DFT results

With r2SCAN+rVV10, we obtain for the (131) surface of Pm4HgS2 (Cmcm) a specific surface energy of 1.10 J/m2.
Calculations on the (110) surface of CdTeO4 (Pbcn) with DFT (r2SCAN) yield a specific surface energy of 0.59 J/m2.
With r2SCAN+rVV10, we obtain for the monoclinic SnTe5 (010) surface (P2/m, #10) a specific surface energy of 0.40 J/m2.
With DFT (r2SCAN), we obtain for the hexagonal Hf2GaN (10-11) surface (P6_3/mmc, #194) a specific surface energy of 1.79 J/m2.
Calculations on the trigonal Cd5TeSe4 (10-10) surface (P3m1, #156) with r2SCAN+rVV10 yield a specific surface energy of 0.39 J/m2.
With DFT (r2SCAN), we obtain for the (112) surface of BaMnPF (P4/nmm) a specific surface energy of 0.86 J/m2.
With r2SCAN+rVV10, we obtain for the (100) surface of Ca3Au2Bi (Pnma) a specific surface energy of 0.82 J/m2.
With DFT (r2SCAN), we obtain for the monoclinic Pr2Rh2Cu (201) surface (C2/c, #15) a specific surface energy of 1.24 J/m2.
With DFT (r2SCAN), we obtain for the Heusler Pd2ZrIn (111) surface a specific surface energy of 1.56 J/m2.
Calculations on the tetragonal Zr2Co (211) surface (I4/mcm, #140) with DFT (r2SCAN) yield a specific surface energy of 1.86 J/m2.
With DFT (r2SCAN), we obtain for the tetragonal NiZnAl4 (114) surface (I4/mcm, #140) (spin-unpolarized) a specific surface energy of 1.29 J/m2.
With DFT (r2SCAN), we obtain for the scheelite-type AgTcO4 (213) surface a specific surface energy of 0.28 J/m2.
With DFT (r2SCAN), we obtain for the tetragonal YIr2Ga2 (001) surface (P4/nmm, #129) a specific surface energy of 1.67 J/m2.
Calculations on the hexagonal Ba3IrN3 (10-11) surface (P6_3/m, #176) with DFT (r2SCAN) yield a specific surface energy of 0.59 J/m2.
With r2SCAN+rVV10, we obtain for the monoclinic K2ThS3 (10-1) surface (C2/m, #12) a specific surface energy of 0.50 J/m2.
With DFT (r2SCAN), we obtain for the (310) surface of MgZn4O5 (Cmc21) a specific surface energy of 1.24 J/m2.